Within r2SCAN meta-GGA, Mg$_6$RuZn$_{12}$ [R-3, No. 148] is found to have a ρλ figure of merit along the worst transport axis of 21.2 ×10⁻¹⁶ Ω m².
Within r2SCAN meta-GGA, ScHfNi [Pnma, No. 62] is found to have a ρλ figure of merit along the worst transport axis of 33.1 ×10⁻¹⁶ Ω m².
La$_2$Rh$_5$GaB$_2$ [P4/mbm, No. 127] was studied in r2SCAN meta-GGA, where its ρλ figure of merit along the worst transport axis equals 23.1 ×10⁻¹⁶ Ω m².
Within r2SCAN meta-GGA, Mg$_3$In$_2$Sn [P4/mmm, No. 123] is found to have a ρλ figure of merit along the worst transport axis of 11.8 ×10⁻¹⁶ Ω m².
YMgSi [Pnma] was studied in r2SCAN meta-GGA, where its ρλ figure of merit along the worst transport axis equals 28.9 ×10⁻¹⁶ Ω m² and its charge-current spin polarization P$_j$ equals 6 %.
Within r2SCAN meta-GGA, Sr2GaAl2 [C2/m] is found to have a ρλ figure of merit along the worst transport axis of 67.2 ×10⁻¹⁶ Ω m².
Within r2SCAN meta-GGA, Sc$_3$InO$_2$ [Pmmn, No. 59] is found to have a ρλ figure of merit along the worst transport axis of 85.2 ×10⁻¹⁶ Ω m².
Within r2SCAN meta-GGA, NbV$_2$Ru$_3$ [Pmma, No. 51] is found to have a ρλ figure of merit along the worst transport axis of 57.1 ×10⁻¹⁶ Ω m².
CoIn$_3$ [P4$_2$/mnm, No. 136] was studied in r2SCAN meta-GGA, where its ρλ figure of merit along the worst transport axis equals 44.7 ×10⁻¹⁶ Ω m².
BaSrPd10 [Pmmm] was studied in r2SCAN meta-GGA, where its ρλ figure of merit along the worst transport axis equals 15.2 ×10⁻¹⁶ Ω m².
Within r2SCAN meta-GGA, Nb$_2$CuP [P2$_1$/m, No. 11] is found to have a ρλ figure of merit along the worst transport axis of 36.2 ×10⁻¹⁶ Ω m².
Within r2SCAN meta-GGA, Pt$_9$Cu$_2$Zn [P4/mmm, No. 123] is found to have a ρλ figure of merit along the worst transport axis of 9.70 ×10⁻¹⁶ Ω m².
LaHg$_2$ [P6/mmm, No. 191] was studied in r2SCAN meta-GGA, where its ρλ figure of merit along the worst transport axis equals 18.7 ×10⁻¹⁶ Ω m² and its charge-current spin polarization P$_j$ equals 11 %.
Within r2SCAN meta-GGA, Y$_6$PtSe$_2$S$_3$ [C2/m, No. 12] is found to have a ρλ figure of merit along the worst transport axis of 38.9 ×10⁻¹⁶ Ω m².
Within r2SCAN meta-GGA, Sr$_2$Zn$_4$GaSn$_3$ [P-4m2, No. 115] is found to have a ρλ figure of merit along the worst transport axis of 93.0 ×10⁻¹⁶ Ω m².
Within r2SCAN meta-GGA, Sc$_3$Hf$_2$Zn$_3$ [Immm, No. 71] is found to have a ρλ figure of merit along the worst transport axis of 33.9 ×10⁻¹⁶ Ω m².
ScZrGe$_4$ [Amm2, No. 38] was studied in r2SCAN meta-GGA, where its ρλ figure of merit along the worst transport axis equals 40.8 ×10⁻¹⁶ Ω m².
SrPtSn$_2$Ge [I4mm, No. 107] was studied in r2SCAN meta-GGA, where its ρλ figure of merit along the worst transport axis equals 27.7 ×10⁻¹⁶ Ω m².
Sc$_4$Rh$_3$Al$_{16}$ [P4/mmm, No. 123] was studied in r2SCAN meta-GGA, where its ρλ figure of merit along the worst transport axis equals 38.6 ×10⁻¹⁶ Ω m².
Within r2SCAN+rVV10, As$_2$TeSe$_6$ [C2/m, No. 12] is found to have a ρλ figure of merit along the worst transport axis of 27.3 ×10⁻¹⁶ Ω m².
Within r2SCAN meta-GGA, Mg$_3$Pt$_2$Ge$_2$ [Pbcm, No. 57] is found to have a ρλ figure of merit along the worst transport axis of 46.9 ×10⁻¹⁶ Ω m².
Ca$_8$Al$_3$ [P-1, No. 2] was studied in r2SCAN meta-GGA, where its ρλ figure of merit along the worst transport axis equals 62.8 ×10⁻¹⁶ Ω m² and its charge-current spin polarization P$_j$ equals 0.0 %.
MgZr5Sb3 [P63/mcm] was studied in r2SCAN meta-GGA, where its ρλ figure of merit along the worst transport axis equals 29.4 ×10⁻¹⁶ Ω m².
Within r2SCAN meta-GGA, LaRhAg [Pmma, No. 51] is found to have a ρλ figure of merit along the worst transport axis of 24.2 ×10⁻¹⁶ Ω m².
Within r2SCAN meta-GGA, Mn$_2$Se$_3$ [C2/m, No. 12] is found to have a ρλ figure of merit along the worst transport axis of 53.0 ×10⁻¹⁶ Ω m² and a charge-current spin polarization P$_j$ of 100 %.
Ba3Ni2Zn4 [C2/m] was studied in r2SCAN meta-GGA, where its ρλ figure of merit along the worst transport axis equals 33.3 ×10⁻¹⁶ Ω m².
Ca$_2$NiZn$_7$ [P-4m2, No. 115] was studied in r2SCAN meta-GGA, where its ρλ figure of merit along the worst transport axis equals 25.1 ×10⁻¹⁶ Ω m².
Within r2SCAN meta-GGA, V$_3$S$_4$ [P6$_3$/m, No. 176] is found to have a ρλ figure of merit along the worst transport axis of 899 ×10⁻¹⁶ Ω m².
Within r2SCAN meta-GGA, LaAg$_2$In$_3$ [Immm, No. 71] is found to have a ρλ figure of merit along the worst transport axis of 31.8 ×10⁻¹⁶ Ω m².
CaPdGaSn [R3m, No. 160] was studied in r2SCAN meta-GGA, where its ρλ figure of merit along the worst transport axis equals 23.0 ×10⁻¹⁶ Ω m².
Ta$_6$CoRh$_5$ [Immm, No. 71] was studied in r2SCAN meta-GGA, where its ρλ figure of merit along the worst transport axis equals 10.2 ×10⁻¹⁶ Ω m² and its charge-current spin polarization P$_j$ equals 0.0 %.
Within r2SCAN meta-GGA, CaAg [Cmcm, No. 63] is found to have a ρλ figure of merit along the worst transport axis of 17.6 ×10⁻¹⁶ Ω m².